crystal  case  theory  remark  ΔE_onset (O K-edge XAS, relative to the same atom without the defect) [eV]  O K-edge absorption centroid shift relative to the same atom without the defect [eV]
amorphous In-Ga-Zn oxide (In:Ga:Zn = 3:1:2)  O atom (of a hydroxyl; neighbours Zn at 1.99 Å (which has 4 O), In at 2.16 Å (6 O), Ga at 2.30 Å (5 O); H at 0.973 Å; 0.97 Å from the defect) at interstitial H (charge +1; as a hydroxyl; nearest metals Zn at 2.5 Å, In at 2.7 Å, Ga at 2.8 Å, Ga at 3.0 Å and In at 3.1 Å)  r2SCAN with a full core hole  such values missed their lab check; a learned potential made the glass; the structure isn't a minimum in HSE06  2.31  0.66
amorphous InGaZnO4 (cooled at 270 K/ps)  O atom (of a hydroxyl; neighbours Zn at 2.04 Å (which has 6 O), Zn at 2.06 Å (4 O), In at 2.24 Å (6 O); H at 0.975 Å; 0.98 Å from the defect) at interstitial H (charge +1; as a hydroxyl; nearest metals Zn at 2.4 Å, Zn at 2.5 Å, Ga at 2.6 Å, In at 2.8 Å and Zn at 2.8 Å)  LAK with a full core hole on r2SCAN geometries  such values missed their lab check; a learned potential made the glass; includes a lasting rearrangement of the glass  1.98  0.88
indium zinc oxide (amorphous, 5 In per 1 Zn)  O atom (of a hydroxyl; neighbours Zn at 2.17 Å (which has 5 O), In at 2.19 Å (5 O), In at 2.34 Å (6 O); H at 0.969 Å; 0.97 Å from the defect) at interstitial H (charge +1; as a hydroxyl; nearest metals Zn at 2.5 Å, In at 2.6 Å, In at 2.6 Å, In at 3.0 Å and Zn at 3.2 Å)  r2SCAN with a full core hole  such values missed their lab check; a learned potential made the glass  1.69  0.71
indium zinc oxide (amorphous, 2 In per 1 Zn)  O atom (neighbours Zn at 1.99 Å (which has 4 O), In at 2.09 Å (6 O), In at 2.11 Å (4 O), In at 2.22 Å (6 O); 3.51 Å from the defect) at an O vacancy (charge 0; the missing O was bonded to 3 In; nearest metals In at 1.7 Å, In at 2.1 Å, In at 3.4 Å, In at 3.6 Å and In at 3.8 Å)  LAK with a full core hole on r2SCAN geometries  such values missed their lab check; a learned potential made the glass; it may ionize in a larger cell  0.23  -0.09
amorphous In-Zn oxide (In:Zn = 1:5)  O atom (neighbours Zn at 1.88 Å (which has 4 O), Zn at 1.93 Å (4 O), In at 2.07 Å (5 O); 3.32 Å from the defect) at an O vacancy (charge 0; the missing O was bonded to 3 In; nearest metals In at 1.8 Å, In at 1.9 Å, In at 2.3 Å, Zn at 3.1 Å and Zn at 3.2 Å)  r2SCAN with half a core hole  such values missed their lab check; a learned potential made the glass  -0.66  0.06
a-In–Ga–Zn–O with cation ratio In:Ga:Zn = 2:1:1  O atom (neighbours Ga at 1.82 Å (which has 4 O), In at 2.13 Å (6 O), In at 2.31 Å (5 O); 2.36 Å from the defect) at an O vacancy (charge 0; the missing O was bonded to 2 Ga and 1 Zn; nearest metals Ga at 1.4 Å, Ga at 1.5 Å, Zn at 2.1 Å, Ga at 2.8 Å and Ga at 3.7 Å)  r2SCAN with a full core hole  such values missed their lab check; a learned potential made the glass  -0.10  -0.17
gallium zinc oxide (amorphous, 1 Ga per 1 Zn)  O atom (neighbours Ga at 1.84 Å (which has 4 O), Ga at 1.85 Å (4 O), Zn at 1.93 Å (4 O); 3.76 Å from the defect) at an O vacancy (charge +2; the missing O was bonded to 2 Ga and 1 Zn; nearest metals Ga at 1.9 Å, Zn at 2.0 Å, Ga at 2.7 Å, Ga at 3.3 Å and Zn at 3.4 Å)  r2SCAN with a full core hole  such values missed their lab check; a learned potential made the glass  -0.28  0.43
a-In–Ga–Zn–O with cation ratio In:Ga:Zn = 3:2:1  O atom (neighbours Ga at 1.83 Å (which has 4 O), Ga at 1.88 Å (4 O), Ga at 1.92 Å (5 O); 2.4 Å from the defect) at an O vacancy (charge 0; the missing O was bonded to 2 In and 2 Ga; nearest metals In at 1.9 Å, Ga at 2.2 Å, In at 2.3 Å, Ga at 2.4 Å and In at 2.9 Å)  r2SCAN with a full core hole  such values missed their lab check; a learned potential made the glass  0.00  -0.04
gallium zinc oxide (amorphous, 5 Ga per 1 Zn)  O atom (neighbours Ga at 1.78 Å (which has 4 O), Ga at 1.79 Å (5 O); 2.93 Å from the defect) at an O vacancy (charge 0; the missing O was bonded to 3 Ga; nearest metals Ga at 1.4 Å, Ga at 1.5 Å, Ga at 2.1 Å, Ga at 3.2 Å and Ga at 3.3 Å)  LAK with a full core hole on r2SCAN geometries  such values missed their lab check; a learned potential made the glass  -1.48  -0.19
amorphous In-Ga-Zn oxide (In:Ga:Zn = 2:2:1)  O atom (of a hydroxyl; neighbours In at 2.16 Å (which has 5 O), In at 2.24 Å (6 O), In at 2.30 Å (6 O); H at 1.020 Å; 1.02 Å from the defect) at interstitial H (charge +1; as a hydroxyl; nearest metals In at 2.3 Å, In at 2.6 Å, In at 2.7 Å, In at 2.7 Å and Ga at 3.0 Å)  r2SCAN with a full core hole  such values missed their lab check; a learned potential made the glass; includes a lasting rearrangement of the glass  2.12  1.34
amorphous In-Ga oxide (In:Ga = 1:2)  O atom (neighbours Ga at 1.82 Å (which has 4 O), Ga at 1.84 Å (4 O); 3.78 Å from the defect) at an O vacancy (charge 0; the missing O was bonded to 2 In and 1 Ga; nearest metals In at 1.6 Å, Ga at 1.8 Å, In at 2.7 Å, Ga at 3.0 Å and Ga at 3.3 Å)  r2SCAN with half a core hole  such values missed their lab check; a learned potential made the glass  -0.24  -0.15
indium gallium oxide (amorphous, 1 In per 5 Ga)  O atom (neighbours Ga at 1.90 Å (which has 4 O), Ga at 1.98 Å (4 O), Ga at 2.01 Å (4 O); 1.87 Å from the defect) at an O vacancy (charge +2; the missing O was bonded to 3 Ga; nearest metals Ga at 1.8 Å, Ga at 1.9 Å, Ga at 3.3 Å, Ga at 3.5 Å and Ga at 3.6 Å)  LAK with a full core hole on r2SCAN geometries  such values missed their lab check; a learned potential made the glass; includes a lasting rearrangement of the glass  0.63  -0.28